First-principles data

crystal, case, method, remark, adsorption energy (negative if bound) [eV]
TMIn on the bare GaN(10-10) surface, "molecular adsorbate, areal density 1.01 nm⁻²", r2SCAN+rVV10, "not checked against measurements; at best metastable, as a reacted form is lower in r2SCAN+rVV10", -1.82
"SiH3(NMe2) adsorbed on hydroxylated monoclinic HfO2(001), with 7.6 bridging OH per nm²", "molecular adsorbate, areal density 0.95 nm⁻²", RPBE-D3//r2SCAN+rVV10, "not checked against measurements; partly dissociated, with a bond stretched by over 18%", -0.55